Simulation summary

Calculations on the reaction [C2H3O2]* + Ru(chd)(CO)3 → [C2H3O2]Ru(chd)(CO)2* + CO (Ru(chd)(CO)3 = tricarbonyl(1,3-cyclohexadiene)ruthenium) at a full inhibitor layer of acetic acid (bound by AcOH + NH2* → C2H3O2* + NH3; 4.3 per nm²), less one molecule per cell, on amorphous Si3N4 surface with 4.3 NH2 nm⁻² and 4.3 NH nm⁻² (1.16 nm² cell, gas at 10 Pa) with transition-state theory on HSE06-D3(BJ)//r2SCAN+rVV10 (remark: not checked against measurements; from a constrained structure, not a true saddle; its edge-sharing tetrahedra may be unusually reactive; one patch of a glass that a learned potential made; the slab has a lower form; with estimated vibrations) yield a log10 k_fwd (k_fwd in s⁻¹, adsorbed reactant) at 250 °C of -4.9.

Calculations on the reaction C-H* + RuO4 → C-(RuO4·H)* at a full inhibitor layer of bis(dimethylamino)dimethylsilane (bound by SiMe2(NMe2)2 + H* → SiC4H12N* + C2H7N; 0.7 per nm²) on methylated a-SiO2 (SiOCH model) with 2.8 Si-CH3 and 1.4 OH per nm² (1.45 nm² cell, gas at 10 Pa) with transition-state theory on rev-vdW-DF2//r2SCAN+rVV10 (remark: not checked against measurements; one patch of a glass that a learned potential made; the slab may have a lower form; with estimated vibrations) yield a log10 k_fwd (k_fwd in s⁻¹, adsorbed reactant) at 250 °C of 0.1.